We ran DFT-PBEsol on GdScO3 crystallized in a perovskite lattice ((110) epilayer, +2% equibiaxial strain, Pnma) (remark: not checked against measurements) and found that its lowest zone-center optical phonon frequency of the 20-atom cell without LO-TO splitting is 83 cm^-1 and its Gamma-point frequency of the top optical branch (20-atom cell, nonanalytic term omitted) is 660 cm^-1. We ran DFT-PBEsol on perovskite BaZrO3 with 1 substitutional Zn_Zr and 1 V_O in 8 formula units (lowest-energy configuration found, relaxed to zero stress, space group Cm) (remark: not checked against measurements) and found that its lowest zone-center optical phonon frequency of the 39-atom cell without LO-TO splitting is 33 cm^-1 and its Gamma-point frequency of the top optical branch (39-atom cell, nonanalytic term omitted) is 792 cm^-1. We ran DFT-PBEsol on a (001)-oriented SrTiO3/CaTiO3 perovskite superlattice (1 and 3 cation planes in turn, stress-free, space group Pmc21) (remark: not checked against measurements) and found that its lowest zone-center optical phonon frequency of the 80-atom cell without LO-TO splitting is 67 cm^-1 and its Gamma-point frequency of the top optical branch (80-atom cell, nonanalytic term omitted) is 810 cm^-1. We ran DFT-PBEsol on (Lu, H) co-doped anatase TiO2 (1 Lu_Ti + 1 H_i in 16 f.u.) (cell relaxed to zero stress, most favorable configuration found, in space group Pm) (remark: not checked against measurements) and found that its lowest zone-center optical phonon frequency of the 49-atom cell without LO-TO splitting is 59 cm^-1 and its Gamma-point frequency of the top optical branch (49-atom cell, nonanalytic term omitted) is 3414 cm^-1. We ran DFT-PBEsol on perovskite SrZrO3 with 1 Ca for Zr and 1 O vacancy in 8 formula units (lowest arrangement found, stress-free, space group P1) (remark: not checked against measurements) and found that its lowest zone-center optical phonon frequency of the 39-atom cell without LO-TO splitting is 38 cm^-1 and its Gamma-point frequency of the top optical branch (39-atom cell, nonanalytic term omitted) is 787 cm^-1. We ran DFT-PBEsol on Ruddlesden-Popper Sr4Sn3O10 (stress-free, space group P21/c) (remark: not checked against measurements; the Ruddlesden-Popper cell can't hold tilts that may lower it) and found that its lowest zone-center optical phonon frequency of the 34-atom cell without LO-TO splitting is 66 cm^-1 and its Gamma-point frequency of the top optical branch (34-atom cell, nonanalytic term omitted) is 715 cm^-1. We ran DFT-PBEsol on TiO2:Sb,N (rutile, 1 Sb_Ti + 1 N_O in 16 f.u.) (lowest-energy configuration found, relaxed to zero stress, space group Cm) (remark: not checked against measurements) and found that its lowest zone-center optical phonon frequency of the 48-atom cell without LO-TO splitting is 58 cm^-1 and its Gamma-point frequency of the top optical branch (48-atom cell, nonanalytic term omitted) is 862 cm^-1. We ran DFT-PBEsol on perovskite BaZrO3:Ga,Nb (1 Ga_Zr + 1 Nb_Zr per 8 f.u.) (lowest-energy configuration in the search, zero-stress geometry, symmetry C2/m) (remark: not checked against measurements) and found that its lowest zone-center optical phonon frequency of the 40-atom cell without LO-TO splitting is 42 cm^-1 and its Gamma-point frequency of the top optical branch (40-atom cell, nonanalytic term omitted) is 805 cm^-1.